DFT results

formula, symmetry, case, theory, remark, result
Tb3ONSe2, C2/m, V_{O}, DD-RSH-CAM, further charges may be stable; 4f levels left out, (2+/+) charge transition level above the VBM 1.96 eV; (2+/+) charge transition level below the CBM 1.33 eV; (+/0) charge transition level above the VBM 2.59 eV; (+/0) charge transition level below the CBM 0.69 eV
ErPt2Si2, P4/nmm, "V_{Pt}^0, site 2a at 0.75 0.25 0, Pt-rich", r2SCAN, -, unrelaxed formation energy E_f 1.98 eV; change in total magnetic moment excluding 4f moments 0.0 μB
(Ga0.875As0.125)2O3, C2/m, random alloy, HSE06, -, theoretical band gap including spin-orbit coupling 2.79 eV
SrCa3Te4, Cmmm, interstitial H, DD-RSH-CAM, -, (+/-) charge transition level above the VBM 1.30 eV; (+/-) charge transition level below the CBM 1.45 eV